DFT results

When Mn2RuGa (space group P4/mmm) is calculated with MS-B86bl (remark: not the ground state), the ΔE_f is -0.1 eV per atom.
We ran r2SCAN on IrAlO4 (space group I41md) and found that its ΔE_f is -1.9 eV per atom.
We ran MACE-MPA-0 (machine-learned potential) on PaAsSe (space group P4/nmm) and found that its ΔE_f is -1.2 eV per atom.
We ran PBEsol on CoNi2In (space group I-4m2) and found that its ΔE_f is 0.0 eV per atom.
When PbSnO3 (space group I4/mcm) is calculated with revTPSS (remark: doubtful: it includes the strain energy of another functional's geometry), the ΔE_f is -1.5 eV per atom.
When Cs2Hg2Te3 (space group C2/m) is calculated with PBEsol, the ΔE_f is -0.6 eV per atom.
We ran r2SCAN on CdMg2ZnS4 (space group P3m1) (P3m1 ordering, 10% unlike pairs) and found that its ΔE_f is -1.3 eV per atom.
We ran HSE06 on SrNbPO2 (space group P4/mmm) (remark: doubtful: it includes the strain energy of another functional's geometry) and found that its ΔE_f is -2.0 eV per atom.
When U2Ir2In (space group P4/mbm) is calculated with r2SCAN (remark: doubtful), the ΔE_f is -0.6 eV per atom.
We ran HSE06 on Si3C2Sn (space group P3m1) and found that its ΔE_f is 0.4 eV per atom.
We ran MACE-MPA-0 (machine-learned potential) on MgP4O8 (space group P-1) and found that its ΔE_f is -1.6 eV per atom.
We ran SOGGA11 on Sc4Pd4Cu4Ga2AlIn (space group I-42m) and found that its ΔE_f is -0.6 eV per atom.
When PtNi2In (space group I-4m2) is calculated with LDA (remark: doubtful: it includes the strain energy of another functional's geometry), the ΔE_f is -0.2 eV per atom.
We ran rVV10 on C10H34N4Na2O22P4 (space group P-1) (remark: doubtful: the cell isn't fully relaxed) and found that its ΔE_f is -1.0 eV per atom.
When Ag2HgPbS2Te2 (space group Aem2) is calculated with WC (remark: doubtful: it includes the strain energy of another functional's geometry), the ΔE_f is -0.1 eV per atom.
We ran MACE-MPA-0 (machine-learned potential) on MgCdHg4P4 (space group C2/m) and found that its ΔE_f is 0.1 eV per atom.
We ran r2SCAN on YZn2In (space group Cmcm) and found that its ΔE_f is -0.5 eV per atom.
We ran PBEsol on Pd2AgSn (space group P4/mmm) and found that its ΔE_f is -0.4 eV per atom.
When Zr2Si2CGe3 (space group Cmm2) is calculated with r2SCAN, the ΔE_f is 0.1 eV per atom.
When Zr2Ru6C (space group Fm-3m) is calculated with LAK (remark: doubtful: it includes the strain energy of another functional's geometry), the ΔE_f is -0.3 eV per atom.
We ran r²SCAN+SOC on Mg4La4Al3CdIn4 (space group P-43m) and found that its ΔE_f is -0.3 eV per atom.
When Sb2Al3PAs4 (space group Imm2) is calculated with PBEsol, the ΔE_f is 0.0 eV per atom.
When CaRuN3 (space group Cmcm) is calculated with PET-OMat-S (machine-learned potential), the ΔE_f is -0.2 eV per atom.
We ran HSE06 on CaAl2O4 (space group P21/m) and found that its ΔE_f is -3.2 eV per atom. As measured, CaAl2O4 (orthorhombic) has a formation enthalpy of -2326 kJ/mol.